Calculated properties

N dangling bond (backed by two Si) near the interface of Si$_3$N$_4$ on Si(001), 3.3 Å into the amorphous Si3N4 from interface 1, total charge 0, reaction: N• + H2 → N-H + H | HISS (remark: one path at one site in one model; the bonds that change differ from those named; an end point may not be fully relaxed; not checked against measurements) | reaction energy from isolated reactants to isolated products: -0.04 eV
gas-phase reaction Si(NMe2)(OH)3 → Si(NMe2)(OH)2 + OH | a collision-limit estimate on ωB97M(2)//PBE0-D3(BJ) (remark: not checked against measurements) | log10 of an upper bound on the high-pressure rate constant in s⁻¹ at 200 °C: -44.2 | log10 of an upper bound on the high-pressure rate constant in s⁻¹ at 300 °C: -33.3 | log10 of an upper bound on the high-pressure rate constant in s⁻¹ at 400 °C: -25.7
surface reaction CH$_2$C(O)O(ads) + O(ads) → CHC(O)O(ads) + OH(ads) on Ru(10$\bar{1}$5) | harmonic transition-state theory on RPBE//rev-vdW-DF2 | log10 of the forward rate constant in site⁻¹ s⁻¹ at 200 °C and unit coverages: -5.8 | log10 of the forward rate constant in site⁻¹ s⁻¹ at 300 °C and unit coverages: -2.4 | log10 of the forward rate constant in site⁻¹ s⁻¹ at 400 °C and unit coverages: -0.1 | log10 k$_b$ (s⁻¹ per site, unit coverages) at 300 °C: 2.6
amorphous oxide with a metal composition of In:Ga:Zn = 3:1:2, Zn atom (neighbours O at 1.94, 1.96, 2.03, 2.18 and 2.48 Å; nearest metal In at 3.03 Å), defect-free, quenched sample 4 | r²SCAN ΔSCF (remark: not checked against measurements; a learned potential made the glass) | Zn 2p binding energy relative to the average for zinc in the defect-free film: -0.14 eV
gaseous Cu(OAc)2⁺, cation of: bis(acetato)copper | ωB97M-V//ωB97X-D3(BJ) | spin multiplicity of the ground state: 1
Si(001)-2×1 with adsorbed H on all spectator sites, band of the Ge-Cl stretch of Cl bonded to Ge (one mode per cell) at the reacting site after the step SiH3Cl(g) → SiH3* + Cl* (at neighbouring atoms of two dimers in one row (bare Ge and bare Ge)), 2.4 nm² cell | rev-vdW-DF2 (remark: not checked against measurements; the product may have lower forms) | infrared intensity per cell for polarization perpendicular to the surface: 12 km/mol
α-quartz silicon dioxide, Si$_\text{i}$ center, charge +2, C1 symmetry, local vibrational mode: the 3rd highest of 3 found about its light atoms, mostly of atoms other than the defect's Si, in a phonon gap | DFT-r2SCAN (remark: further local modes may be missing) | squared amplitude of the normalised mass-weighted eigenvector on one O atom at a distance of 2.00 Å from the defect Si: 0.50 | fraction of the mode's kinetic energy on a nearby O atom: 0.23 | normalised kinetic energy distribution (KED) weight of the Si atom contributing more to the mode out of 2 nearby: 0.12 | mode kinetic energy fraction on the smaller contributor of 2 nearby Si atoms: 0.07
bare Ir(111) surface, Si atom (in C3H9Si; bonded to 3 C, and to Ir of the surface) of reacted SiMe3Cl (split into C3H9Si (on Ir) and Cl (on Ir)), coverage 0.98 per nm² | RPBE ΔSCF on r²SCAN+rVV10 geometries (remark: not checked against measurements; other products may be lower) | Si 2p3/2 core-level shift relative to Si bonded to 3 C and Cl in gas-phase SiMe3Cl (adsorbate-free surface's work function added): -2.54 eV
β-molybdenum monoboride in No. 63 | DFT-PBEsol (remark: not checked against measurements) | a-axis Drude plasma energy squared: 37.8 eV² | squared Drude plasma frequency (ħω_p)² along b: 45.7 eV² | cc component of the squared intraband plasma frequency, (ħω_p,cc)²: 56.7 eV²
adsorbed BCl$_3$ on an isolated S-deficient MoS$_2$ monolayer, one out of every 16 upper-face S atoms being absent, coverage 0.72 per nm², intact | r²SCAN+rVV10 | shortest nonbonded distance from B of the adsorbed species to S of the substrate surface: 3.27 Å | largest change in boron-chlorine bond length on adsorption: 0.005 Å
Ga vacancy close to the interface between an amorphous HfO$_2$ layer and the amorphous InGa$_3$Zn$_2$O$_8$ beneath it, 3.0 Å into the amorphous InGa3Zn2O8 from interface 1 | TASK (remark: one site in one model; one charge is only metastable; the glass itself may hold the carrier; the defect moves or rebonds away from this site; includes a wider rearrangement of the stack; the same calculation in HSE06 missed its lab check) | ε(+3/+2) − E$_{VBM}$, a-InGa$_3$Zn$_2$O$_8$: -0.66 eV | ε(+2/0) − E$_{VBM}$, a-InGa$_3$Zn$_2$O$_8$: -0.20 eV | ε(+1/0) − E$_{VBM}$, a-InGa$_3$Zn$_2$O$_8$: -0.71 eV
bare Cu(111) surface, C atom (bonded to N, and to 3 Cu of the surface) of intact adsorbed CN, coverage 1.14 per nm² | PBEsol ΔSCF on r²SCAN+rVV10 geometries (remark: its lab check passed, but had no case like this) | C 1s binding energy (referenced to the Fermi level, calibrated to one measured line): 284.17 eV
In-doped wurtzite GaN with In on 50% of cation sites, stress-free, one quasi-random Ga24In24N48 cell, single domain | r²SCAN+rVV10 (remark: not checked against measurements) | piezoelectric tensor element e33: 1.08 C m⁻² | piezoelectric tensor element e31: -0.54 C m⁻² | piezoelectric tensor element e15: -0.38 C m⁻² | piezoelectric stress constant e$_{31}$,f of a clamped thin film: -0.90 C m⁻²
180° ferroelectric domain wall lying in the (11$\bar{2}$0) plane of wurtzite Ga$_{0.567}$Sc$_{0.433}$N, the armchair inversion boundary, one random arrangement of 240 sites | r²SCAN+rVV10 (remark: not checked against measurements) | domain wall energy: 221 mJ/m² | average barrier to domain-wall displacement by one step with the wall constrained to stay planar: 141 mJ/m²
Sn/W(110) surface alloy with 0.25 ML Sn in the top layer | DFT-PBEsol (remark: the added element's arrangement is assumed) | electron work function: 4.5 eV
gaseous RuCp⁻, quintet, anion of: (cyclopentadienyl)ruthenium | PBE0-D3(BJ)//ωB97X-D3(BJ) (remark: a ground state's spin is unsure) | quintet-to-triplet electronic energy change: 0.07 eV
electron-induced loss of a singly charged oxygen cation from gas-phase InOF leaving neutral InF and 2 free electrons | r²SCAN-D4//ωB97X-D3(BJ) (remark: not checked against measurements) | thermochemical threshold at 0 K: 15.88 eV
amorphous oxide with a metal composition of In:Ga:Zn = 1:1:4, O atom (bonded to 1 Ga and 3 Zn; 3.28 Å from the defect) at an O vacancy (charge +2; the missing O was bonded to 2 In, 1 Ga and 1 Zn; nearest metals In at 1.9 Å, Zn at 2.0 Å, Ga at 2.4 Å, In at 2.6 Å and Zn at 3.2 Å) | DFT-r2SCAN (remark: such values missed their lab check; a learned potential made the glass; the sign means little, as η is near 1) | ¹⁷O quadrupole coupling C_Q (eQV_zz/h): 3.40 MHz | asymmetry parameter η of the electric field gradient tensor: 0.94
VAl3 in I4/mmm, (102) surface, axes: 3.8 × 3.8 × 8.3 Å | r²SCAN+rVV10//rev-vdW-DF2 (remark: not checked against measurements) | γ$_{surf}$: 2.2 J/m^2
SiCl$_3$N(CH$_3$)$_2$(ads) → N(CH$_3$)$_2$(ads) + SiCl$_3$(ads) on NbSi$_2$(10$\bar{1}$2) with Si termination | r²SCAN+rVV10//rev-vdW-DF2 (remark: not checked against measurements) | energy change of the surface reaction, each species adsorbed on its own: -0.87 eV
reaction Mo(PhEt)2* → Mo(cyclo[C(CHCH3)CHCHCHCHCH])(PhEt)* + H* on Mo(110) precovered with 1.1 PhEt per nm², 1.75 nm² cell, PhEt: ethylbenzene | r²SCAN+rVV10//rev-vdW-DF2 (remark: the same calculation in rev-vdW-DF2 missed its lab check on clean surfaces' barriers) | activation energy from the adsorbed reactant: 0.22 eV | E$_{TS}$(covered) − E$_{TS}$(clean), both relative to the gas phase: 0.29 eV
gas-phase reaction B(SiMe3)3 → B(SiMe3)2 + SiMe3 | PBE0-D3(BJ) (remark: not checked against measurements) | bond strength as the dissociation enthalpy at T = 298 K: 338.5 kJ/mol | ΔS of reaction at T = 298 K and p = 1 bar: 215 J/(mol K)
layer of adsorbed SiCl on Si-terminated ZrSi$_2$(021) (lattice parameters c < a < b), 0.92 nm² cell | r²SCAN+rVV10//rev-vdW-DF2 (remark: not checked against measurements) | E$_f$/adsorbate (mean) at 1.1 per nm², gas references SiH$_4$, HCl and H$_2$: -1.76 eV | E$_f$/adsorbate (mean) at 2.2 per nm², gas references SiH$_4$, HCl and H$_2$: -1.62 eV | E$_f$/adsorbate (mean) at 3.3 per nm², gas references SiH$_4$, HCl and H$_2$: -1.62 eV | E$_f$/adsorbate (mean) at 5.5 per nm², gas references SiH$_4$, HCl and H$_2$: -1.32 eV | E$_f$/adsorbate (mean) at 6.6 per nm², gas references SiH$_4$, HCl and H$_2$: -1.26 eV | E$_f$/adsorbate (mean) at 7.6 per nm², gas references SiH$_4$, HCl and H$_2$: -1.22 eV
PH$_3$ on a suspended single layer of WS$_2$, coverage 0.72 per nm², intact | r²SCAN+rVV10 | energy cost of deforming the surface to its adsorbed geometry: 0.00 eV | molecular deformation energy on adsorption: 0.00 eV | interaction energy of the deformed adsorbate and surface: -0.17 eV | non-local van der Waals contribution to the adsorption energy: -0.12 eV | ΔZPVE upon adsorption: 0.03 eV | highest adsorbate harmonic frequency: 2400 cm⁻¹